DFT results

PBEsol gives Hf2VMoN2 in #38 a calculated band gap of 0.00 eV.

HSE06 predicts that SbIn3S4Te2 in Cm (-0.8% uniaxial strain along [001]) has a calculated band gap of 2.29 eV.